Simulation summary

HSE06 gives O vacancy in the vicinity of the a-SiO₂/a-ZrO₂ interface (0.6 Å into the amorphous ZrO2 from interface 2, at a site bonded to 1 Si + 2 Zr) (remark: one site in one model; this method missed its lab check) an isotropic Zr-91 hyperfine coupling of the atom with the most spin (charge state -1) of -79.4 MHz.